Computed values

1. delafossite CuInO2 [R-3m], (11-20) surface, 10.1 Å film: DFT-r2SCAN ionization potential 4.50 eV